DFT results

hexagonal Na3Sb(0001) surface in P63/mmc, 14.2 Å film / HSE06 / E_vac − E_CBM: 2.04 eV [experiment: Na3Sb (P63/mmc): electron affinity 2.1 eV]
GaIn3Se2Te2 in P3m1, point defect Ge_In (next to 1 In and 3 Te), 1 in 12 / LDA (remark: doubtful: the moment doesn't fit the electron count, so bands are partly filled on this k-mesh) / net magnetic moment of the simulation cell (spin only): 0.662 μ_B / maximum site-projected spin moment: 0.144 μ_B
NbWSSe3 in P3m1 / PBE+D3(BJ) / G_Hill: 35.37 GPa / E_Hill: 87.64 GPa / elastic stiffness c11: 182.1 GPa / elastic stiffness c12: 44.94 GPa / elastic stiffness c13: 11.76 GPa / elastic stiffness c33: 69.25 GPa
Al, thin (110)-oriented layer, about 7 Å thick, with In for the outermost Al / PBEsol / mean nearest-neighbour distance: 2.814 Å / vertical height h between the lowest and highest atoms: 6.321 Å / dNN between a substituted site and the rest of the film: 3.028 Å
In2MgN4Ti in P-6m2 / PET-OMat-S (machine-learned potential) / G_Hill: 46.36 GPa / E_Hill: 125.0 GPa / elastic stiffness c11: 219.1 GPa / elastic stiffness c12: 169.8 GPa / elastic stiffness c13: 85.52 GPa / elastic stiffness c33: 165.4 GPa
MnZn in Pm-3m / LDA / magnetization M: 1.36 μB per atom
MoSe8TaW2 in Pmm2, point defect v_Se^0 (site 3 of 4), 24-atom cell / rev-vdW-DF2 / density of states within about 0.4 eV of the Fermi energy: 0.188 states/eV per atom
Co, thin (001)-oriented layer, about 10 Å thick / LDA / workfunction: 4.51 eV